Simulation summary

Task: estimate the r²SCAN+rVV10 result for Pb2Se8Zr3 (C2/m, No. 12).
Answer: electrons per atom (filled shells, Pb 6s) 1.9, band centre from the valence band top (filled shells, Pb 6s) -7.23 eV, electrons per atom (filled shells, Pb 6p) 1.5, electrons per atom (filled shells, Zr 4d) 2.6, electrons per atom (filled shells, Se 4p) 4.6 and band centre from the valence band top (filled shells, Se 4p) -2.27 eV

Task: estimate the r²SCAN result for IrPt2V3 (P4/mmm, No. 123).
Answer: electrons per atom (filled shells, V 3d) 3.9, band centre from the Fermi level (filled shells, V 3d) -1.91 eV, electrons per atom (filled shells, Ir 5d) 7.9, band centre from the Fermi level (filled shells, Ir 5d) -3.54 eV, electrons per atom (filled shells, Pt 5d) 8.9 and band centre from the Fermi level (filled shells, Pt 5d) -4.28 eV

Task: estimate the r²SCAN result for WSb2S (C2/m).
Answer: electrons per atom (filled shells, W 5d) 5.1, band centre from the Fermi level (filled shells, W 5d) -3.54 eV, electrons per atom (filled shells, Sb 5s) 1.7, band centre from the Fermi level (filled shells, Sb 5s) -9.54 eV, electrons per atom (filled shells, Sb 5p) 3.2 and band centre from the Fermi level (filled shells, Sb 5p) -3.34 eV

Q: What does r²SCAN give for NiRh2Sc (P4/mmm, No. 123)?
A: The electrons per atom (filled shells, Sc 3d) is 1.9, the band centre from the Fermi level (filled shells, Sc 3d) is -2.59 eV, the electrons per atom (filled shells, Ni 3d) is 8.8, the band centre from the Fermi level (filled shells, Ni 3d) is -1.77 eV, the electrons per atom (filled shells, Rh 4d) is 8.4 and the band centre from the Fermi level (filled shells, Rh 4d) is -2.56 eV.

Task: estimate the r²SCAN+rVV10 result for BiMo2O7(O3) (P21/m).
Answer: electrons per atom (filled shells, O 2p) 4.5 and band centre from the valence band top (filled shells, O 2p) -3.53 eV

Task: estimate the r²SCAN+rVV10 result for C7H8ClNO6 (P-1, No. 2).
Answer: electrons per atom (filled shells, N 2p) 3.9, band centre from the valence band top (filled shells, N 2p) -7.40 eV, electrons per atom (filled shells, Cl 3p) 1.4 and band centre from the valence band top (filled shells, Cl 3p) -7.60 eV

Q: What does r²SCAN give for Ni9Si2Sn (P4/mmm, No. 123)?
A: The electrons per atom (filled shells, Ni 3d) is 8.9, the band centre from the Fermi level (filled shells, Ni 3d) is -2.09 eV, the electrons per atom (filled shells, Sn 5s) is 1.5, the band centre from the Fermi level (filled shells, Sn 5s) is -8.68 eV, the electrons per atom (filled shells, Sn 5p) is 2.9 and the band centre from the Fermi level (filled shells, Sn 5p) is -4.80 eV.

Q: What does r²SCAN+rVV10 give for BiGeS3Tl (P21/m, No. 11)?
A: The electrons per atom (filled shells, Ge 4s) is 1.6, the band centre from the valence band top (filled shells, Ge 4s) is -7.44 eV, the electrons per atom (filled shells, Ge 4p) is 2.1, the electrons per atom (filled shells, S 3p) is 4.6 and the band centre from the valence band top (filled shells, S 3p) is -2.90 eV.

Q: What does r²SCAN+U give for Cu3La4MoO12 (P21/m, No. 11)?
A: The electrons per atom (filled shells, Mo 4d) is 3.3, the band centre from the valence band top (filled shells, Mo 4d) is -4.75 eV, the electrons per atom (filled shells, O 2p) is 4.8 and the band centre from the valence band top (filled shells, O 2p) is -2.25 eV.

Q: What does r²SCAN give for Ba7GeN6 (Pbcn, No. 60)?
A: The electrons per atom (filled shells, N 2p) is 4.6 and the band centre from the valence band top (filled shells, N 2p) is -1.08 eV.

Task: estimate the r²SCAN result for MgZr2Au2 (P4/mbm).
Answer: electrons per atom (filled shells, Zr 4d) 3.2, band centre from the Fermi level (filled shells, Zr 4d) -2.18 eV, electrons per atom (filled shells, Au 5d) 9.5 and band centre from the Fermi level (filled shells, Au 5d) -5.59 eV

Task: estimate the r²SCAN+rVV10 result for La2Na3PuS6 (C2/m, No. 12).
Answer: electrons per atom (filled shells, S 3p) 4.8 and band centre from the valence band top (filled shells, S 3p) -2.64 eV

Q: What does r²SCAN give for Au2InSc3 (P-3m1, No. 164)?
A: The electrons per atom (filled shells, In 5p) is 2.9 and the band centre from the Fermi level (filled shells, In 5p) is -2.70 eV.

Q: What does r²SCAN give for AlF2Na5O8P2 (P-3, No. 147)?
A: The electrons per atom (filled shells, Al 3p) is 0.7, the band centre from the valence band top (filled shells, Al 3p) is -5.48 eV, the electrons per atom (filled shells, P 3p) is 1.1, the band centre from the valence band top (filled shells, P 3p) is -4.75 eV, the electrons per atom (filled shells, O 2p) is 5.1 and the band centre from the valence band top (filled shells, O 2p) is -2.45 eV.

Task: estimate the r²SCAN result for K2ZrWN4 (I-4).
Answer: electrons per atom (filled shells, N 2p) 4.2 and band centre from the valence band top (filled shells, N 2p) -1.97 eV

Task: estimate the r²SCAN result for Co5Mn6Ni (Immm, No. 71).
Answer: electrons per atom (filled shells, Mn 3d) 5.8, band centre from the Fermi level (filled shells, Mn 3d) -2.13 eV, electrons per atom (filled shells, Co 3d) 7.9, band centre from the Fermi level (filled shells, Co 3d) -1.80 eV, electrons per atom (filled shells, Ni 3d) 8.7 and band centre from the Fermi level (filled shells, Ni 3d) -2.39 eV

Task: estimate the r²SCAN result for AmO12Y6 (R-3, No. 148).
Answer: electrons per atom (filled shells, O 2p) 4.8 and band centre from the valence band top (filled shells, O 2p) -1.92 eV

Q: What does r²SCAN+U give for CuLa2O6Rh (P-1, No. 2)?
A: The electrons per atom (filled shells, La 5d) is 1.1, the band centre from the Fermi level (filled shells, La 5d) is -3.65 eV, the electrons per atom (filled shells, La 4f) is 0.2, the band centre from the Fermi level (filled shells, La 4f) is -2.73 eV, the electrons per atom (filled shells, Cu 3d) is 9.2 and the band centre from the Fermi level (filled shells, Cu 3d) is -4.04 eV.

Q: What does r²SCAN give for AsPtSi (Pbca, No. 61)?
A: The electrons per atom (filled shells, Pt 5d) is 8.8, the band centre from the valence band top (filled shells, Pt 5d) is -4.47 eV, the electrons per atom (filled shells, Si 3p) is 2.6, the band centre from the valence band top (filled shells, Si 3p) is -4.10 eV, the electrons per atom (filled shells, As 4s) is 1.7 and the band centre from the valence band top (filled shells, As 4s) is -11.07 eV.

Q: What does r²SCAN give for GePd2Sb (Pmc21, No. 26)?
A: The electrons per atom (filled shells, Pd 4d) is 9.3, the band centre from the Fermi level (filled shells, Pd 4d) is -3.83 eV, the electrons per atom (filled shells, Ge 4s) is 1.6, the band centre from the Fermi level (filled shells, Ge 4s) is -8.58 eV, the electrons per atom (filled shells, Ge 4p) is 2.6 and the band centre from the Fermi level (filled shells, Ge 4p) is -3.64 eV.

Task: estimate the r²SCAN result for NbMoNi14 (P4/mmm).
Answer: electrons per atom (filled shells, Nb 4d) 4.4, band centre from the Fermi level (filled shells, Nb 4d) -3.66 eV, electrons per atom (filled shells, Mo 4d) 5.4, band centre from the Fermi level (filled shells, Mo 4d) -3.62 eV, electrons per atom (filled shells, Ni 3d) 8.8 and band centre from the Fermi level (filled shells, Ni 3d) -2.18 eV

Q: What does r²SCAN give for Ni2Pt9Zn (P4/mmm, No. 123)?
A: The electrons per atom (filled shells, Ni 3d) is 8.7, the band centre from the Fermi level (filled shells, Ni 3d) is -1.94 eV, the electrons per atom (filled shells, Pt 5d) is 9.0, the band centre from the Fermi level (filled shells, Pt 5d) is -3.56 eV, the electrons per atom (filled shells, Zn 3d) is 10 and the band centre from the Fermi level (filled shells, Zn 3d) is -7.23 eV.

Task: estimate the r²SCAN result for F6HgRhTl (P312, No. 149).
Answer: electrons per atom (filled shells, Tl 6s) 1.9, band centre from the valence band top (filled shells, Tl 6s) -2.66 eV, electrons per atom (filled shells, Tl 6p) 0.3, band centre from the valence band top (filled shells, Tl 6p) -4.48 eV, electrons per atom (filled shells, Hg 5d) 9.9 and band centre from the valence band top (filled shells, Hg 5d) -5.46 eV

Q: What does r²SCAN give for AuGa2Ti5 (I4/mcm, No. 140)?
A: The electrons per atom (filled shells, Ga 4p) is 2.7 and the band centre from the Fermi level (filled shells, Ga 4p) is -2.43 eV.

Q: What does r²SCAN give for CaCu2Zn10 (Fmmm, No. 69)?
A: The electrons per atom (filled shells, Cu 3d) is 9.8, the band centre from the Fermi level (filled shells, Cu 3d) is -3.40 eV, the electrons per atom (filled shells, Zn 3d) is 10 and the band centre from the Fermi level (filled shells, Zn 3d) is -7.67 eV.

Task: estimate the r²SCAN result for GeSb3Zr5 (P63/mcm, No. 193).
Answer: electrons per atom (filled shells, Zr 4d) 3.3, band centre from the Fermi level (filled shells, Zr 4d) -2.45 eV, electrons per atom (filled shells, Ge 4s) 1.3, band centre from the Fermi level (filled shells, Ge 4s) -9.39 eV, electrons per atom (filled shells, Ge 4p) 2.9 and band centre from the Fermi level (filled shells, Ge 4p) -3.39 eV

Task: estimate the r²SCAN+rVV10 result for C22H30CdCl2N10O6S2 (P-1).
Answer: electrons per atom (filled shells, Cd 4d) 10, band centre from the valence band top (filled shells, Cd 4d) -6.77 eV, electrons per atom (filled shells, C 2p) 2.7, band centre from the valence band top (filled shells, C 2p) -5.23 eV, electrons per atom (filled shells, O 2p) 4.5 and band centre from the valence band top (filled shells, O 2p) -3.66 eV

Task: estimate the r²SCAN+rVV10 result for C15H19CuN3O2 (P-1, No. 2).
Answer: electrons per atom (filled shells, C 2p) 2.8, band centre from the valence band top (filled shells, C 2p) -6.18 eV, electrons per atom (filled shells, O 2p) 4.6 and band centre from the valence band top (filled shells, O 2p) -4.40 eV

Task: estimate the r²SCAN result for Ag2O8PdS2 (P-1, No. 2).
Answer: electrons per atom (filled shells, O 2p) 4.9 and band centre from the valence band top (filled shells, O 2p) -4.42 eV

Task: estimate the r²SCAN result for Ga2Ir2La3 (Pbcm, No. 57).
Answer: electrons per atom (filled shells, Ga 4s) 1.2, band centre from the Fermi level (filled shells, Ga 4s) -6.47 eV, electrons per atom (filled shells, Ga 4p) 2.1 and band centre from the Fermi level (filled shells, Ga 4p) -2.17 eV

Task: estimate the r²SCAN result for Fe2Y6Zn (Immm, No. 71).
Answer: electrons per atom (filled shells, Y 4d) 2.2, band centre from the Fermi level (filled shells, Y 4d) -1.28 eV, electrons per atom (filled shells, Fe 3d) 6.8, band centre from the Fermi level (filled shells, Fe 3d) -2.20 eV, electrons per atom (filled shells, Zn 3d) 9.9 and band centre from the Fermi level (filled shells, Zn 3d) -6.90 eV

Task: estimate the r²SCAN result for V4ZnAsN2 (P-6m2).
Answer: electrons per atom (filled shells, V 3d) 3.8, band centre from the Fermi level (filled shells, V 3d) -2.61 eV, electrons per atom (filled shells, Zn 3d) 10, band centre from the Fermi level (filled shells, Zn 3d) -7.15 eV, electrons per atom (filled shells, As 4s) 1.6 and band centre from the Fermi level (filled shells, As 4s) -12.24 eV